We ran MACE-MPA-0 (machine-learned potential) on FeGa [No. 191] and found that its lowest optical phonon at the zone centre (negative if imaginary) is 107.5 cm⁻¹.